Computed values

r²SCAN+rVV10 gives (bis(trimethylsilyl)amido)diethylindium adsorbed on α-cristobalite SiO2(101) with 4.9 single silanols per nm² (coverage 0.61 per nm², intact) a minimum H-bond length, surface O-H···N (H···acceptor distance) of 1.61 angstrom, a largest change in In-N bond length on adsorption of 0.052 angstrom, a largest change in Si-N bond length on adsorption of 0.044 angstrom and a largest change in Si-C bond length on adsorption of -0.016 angstrom.